Simulation summary

## LaLi3Sb2 (space group P-3m1)
HSE06 hybrid DFT results
net magnetization: 0.00 μB/atom

## CdMg2O3 (space group Immm)
r2SCAN+rVV10 results
net magnetization: 0.00 μB/atom

## Al2Ru3Sc (space group P-3m1)
DFT (PBEsol) results
net magnetization: 0.00 μB/atom

## MnAcO3 (space group Pm-3m)
r2SCAN meta-GGA results
net magnetization: 0.80 μB/atom

## O1-CoO2 (space group P-3m1)
r2SCAN+U+rVV10 results
remark: the magnetic order is undecided
net magnetization: 0.00 μB/atom

## PtHf6C4 (space group C2/m)
HSE06 hybrid DFT results
net magnetization: 0.00 μB/atom

## Na2ZnSe2 (space group Ibam)
r2SCAN+rVV10 results
net magnetization: 0.00 μB/atom

## Mo2VO6 (space group P4_2/mnm)
r2SCAN+U+rVV10 results
net magnetization: 0.56 μB/atom

## pseudocubic Si3P4 (space group P-43m)
r2SCAN meta-GGA results
net magnetization: 0.00 μB/atom

## Sn3RbAs3 (space group Pnma)
r2SCAN meta-GGA results
net magnetization: 0.00 μB/atom

## Ag2SiSeS2 (space group Cmc2_1)
HSE06+D3 results
net magnetization: 0.00 μB/atom

## Ca2V2O7 (calcium pyrovanadate) (space group P-1)
r2SCAN+rVV10 results
net magnetization: 0.00 μB/atom